Simulation summary

(0 1 0) Ti₄Ni₂P₃ surface (Amm2), 10.7 Å thick film by PBEsol -> surface energy 2.4 J m⁻²
Ti₃Hf₂C₂N₃ (C2), germanium on the carbon site (next to 2 Hf and 4 Ti), sublattice concentration 1/10 by r2SCAN -> a-axis lattice constant 5.429 angstrom, cell length b 15.74 angstrom, unit-cell parameter c 3.167 angstrom, ⟨d⟩ from the doped site to its 6 NNs 2.405 angstrom, change in average atomic volume 2.500 %
Cs₂PbSn₂Te₄ (C2/m) by r2SCAN -> calculated lowest direct band-gap energy E_dir 1.070 eV
TiRhAs (P31m), neutral rhodium monovacancy, 27-atom supercell, referenced to the pure elements by HSE06 (remark: doubtful: it includes the strain energy of another functional's geometry) -> defect formation enthalpy ΔHf 2.0 eV
In7PAs4Sb2 (P1), neutral Sb vacancy (site 2 of 2), 28-atom cell, from the pure elements by r2SCAN -> defect formation enthalpy ΔHf 2.5 eV
NiTaO₄ (I4₁md), neutral oxygen monovacancy (next to 2 Ni and 1 Ta), calculated in a cell of 36 atoms by PBEsol -> mean radial displacement of the defect's first coordination shell (positive outward) 0.214 angstrom, maximum host-atom displacement Δr_max 0.404 angstrom
SrWO4 (C2/c), Co substituting for W, 1 in 4 by HSE06 -> a-axis lattice constant 5.406 angstrom, unit-cell parameter c 12.07 angstrom, ⟨d⟩ from the doped site to its 4 NNs 1.661 angstrom, change in average atomic volume -0.878 %
HfZnGa₆ (P4/mmm), neutral hafnium monovacancy, 32-atom supercell, referenced to the pure elements by r2SCAN -> defect formation enthalpy ΔHf 1.9 eV